DFT results

According to HSE06 on r2SCAN geometries, an O atom (bonded to 1 In and 3 Zn; 3.24 Å from the defect) at an O vacancy holding one H (charge +1; as H on metal; the missing O was bonded to 1 Ga and 2 Zn; nearest metals Ga at 1.8 Å, Zn at 2.0 Å, Zn at 2.3 Å, Zn at 2.9 Å and Zn at 3.2 Å) in amorphous In-Ga-Zn oxide (In:Ga:Zn = 5:1:3) (remark: such values missed their lab check; a learned potential made the glass; the sign means little, as η is near 1) has a quadrupole coupling C_Q of ¹⁷O of -4.60 MHz.
At the unimolecular rate theory on ωB97M-V//PBE0-D3(BJ) level, gaseous AlH(CH3)2 (10 Pa diluted in 100 Pa N2) (remark: this method missed its lab check on main-group rates; faster routes may be missing) shows a log10 of the total one-step unimolecular decomposition rate in s⁻¹ (100 °C) of -31.8, a log10 of the total one-step unimolecular decomposition rate in s⁻¹ (200 °C) of -20.9, a log10 of the total one-step unimolecular decomposition rate in s⁻¹ (300 °C) of -14.0, a log10 of the total one-step unimolecular decomposition rate in s⁻¹ (400 °C) of -9.5 and a temperature at which the total one-step unimolecular decomposition rate reaches 0.01 s⁻¹ of 665 °C.
At the rev-vdW-DF2 on r2SCAN+rVV10 geometries level, the reaction B-O + H2O → B-OH + H-O of one molecule with one B-O bond in BPSG (Si28B6P4O75 model, Si:B:P = 14:3:2) (one typical site, d(B–O) = 1.35 Å, ∠B–O–Si = 142°, attacked B coordination 3 O, leaving O coordination 1 B + 1 Si) (remark: not checked against measurements; the glass is a bond-switching model) shows an energy of the molecule beside the bond before it reacts (relative to the free gas and the empty glass) of -0.46 eV.
At the CCSD(T)//ωB97X-D3(BJ) level, F⁻ production by DEA to gas-phase MoFCl4 with MoCl4 as the neutral fragment (remark: not checked against measurements; some of this molecule's thresholds have a large triples correction) shows a thermochemical threshold energy at 0 K of -0.02 eV.
At the a collision-limit estimate on PBE0-D3(BJ) level, the gas-phase reaction Ga(CF3)Cl2 → GaCl2 + CF3 (remark: not checked against measurements) shows a log10 of an upper bound on the high-pressure rate constant in s⁻¹ (200 °C) of -10.4, a log10 of an upper bound on the high-pressure rate constant in s⁻¹ (300 °C) of -5.4 and a log10 of an upper bound on the high-pressure rate constant in s⁻¹ (400 °C) of -1.9.
At the DFT-HSE06 level, N_O in rutile SnO2 (P4_2/mnm) (charge +1, spin 1, about Cs symmetry, nucleus: Sn with 6 O at 2.05 to 2.10 Å, 4.83 Å from the atom with the most spin) (remark: this charge is never the stable one; the isotropic part lacks core polarization) shows an isotropic ¹¹⁹Sn hyperfine coupling a of 19.6 MHz and an axial ¹¹⁹Sn hyperfine coupling b (A∥ = a + 2b) of -0.49 MHz.
At the r2SCAN + Boltzmann transport with a constant mean free path level, YB6 (Pm-3m) (r2SCAN structure) (remark: this method missed its lab check) shows an apparent carrier density from the size of the mean Hall coefficient at 295 K of 2.73 ×10²² cm⁻³ and a Hall mobility at 295 K per nm of mean free path of 1.48 cm²/(V s).
At the PBEsol on r2SCAN geometries level, the extrinsic stacking fault on (111) in InAs (F-43m) (remark: not checked against measurements) shows a fault energy of 31.2 mJ/m².
According to ωB97M-V//ωB97X-D3(BJ), the gas-phase dissociation Al(OiPr)2⁺ (rearranged) → Al(OiPr) + OiPr⁺ (rearranged) (remark: not checked against measurements; unsure, as CCSD(T) disagrees) has a dissociation energy at 0 K of 1.79 eV.
At the ωB97X-D3(BJ) level, the ligand redistribution RhCl3(g) + Al(C2H5)3(g) → Rh(C2H5)Cl2(g) + Al(C2H5)2Cl(g) shows a Al-C distance (reacting bond in the second reactant) of 1.96 Å, a Al-C Mayer bond order (reacting bond in the second reactant) of 1.03 and a Hirshfeld charge on the Al in the second reactant of 0.57 e.
According to PBEsol on r2SCAN geometries, an additional ruthenium atom in the amorphous La2O3 matrix (q = +2 e, Fermi level in mid-gap, arithmetic mean over the global-minimum sites of the cells) (remark: not checked against measurements; a learned potential made the glass; the glass settled further in some cells; this method may prefer other sites) has a solution energy (against bulk Ru) of 1.62 eV and a solution energy (against a free Ru atom) of -6.15 eV.
According to rev-vdW-DF2, C2H5* dissociation into CH3* and CH2* on Ir(211) has a C-C distance in the transition state (breaking bond) of 1.92 Å, a magnitude of the transition state's imaginary frequency (rigid slab) of 559 cm-1, a net Bader charge on the adsorbate in the transition state of -0.13 e and a zero-point correction to the forward barrier of -0.06 eV.